{"formula": "m-ZrO₂", "case": "C–Ge defect pair (C_O–Ge_Zr), charge -1, spin 1/2, on the O site with 4 Zr at a mean 2.21 Å, about C1 symmetry, nucleus: Zr with 6 O at 2.02 to 2.34 Å and 1 C at 2.32 Å, 2.32 Å from the atom with the most spin", "xc": "HSE06", "remark": "this charge is never the stable one; the isotropic part is numerically unsure by about 3 MHz; the isotropic part lacks core polarization", "a_iso(⁹¹Zr) [MHz]": -13.9}
{"formula": "ZrHfO₄", "sg": "Pc", "case": "Al–F defect pair (Al_Hf–F_O), polar orthorhombic phase, Hf and Zr in alternate (001) planes, charge +1, spin 1/2, on the O site with 2 Hf and 1 Zr at a mean 2.11 Å, about C1 symmetry, nucleus: Zr with 7 O at 2.02 to 2.43 Å, 2.43 Å from the atom with the most spin", "xc": "PBEsol on HSE06 geometries", "remark": "a lower, rearranged state exists; the isotropic part is numerically unsure by about 3 MHz; the isotropic part lacks core polarization", "a_iso(⁹¹Zr) [MHz]": 6.74}